DFT results

When a lone Sb adatom on stepped Ir(111) at the B step (triangular microfacet) is calculated with r²SCAN+rVV10, the d_NN(Ir) at the step foot is 2.70 Å, the q_Bader at the step foot is 0.54 e and the Hirshfeld local magnetic moment magnitude at the bottom of the step is 0.00 μB.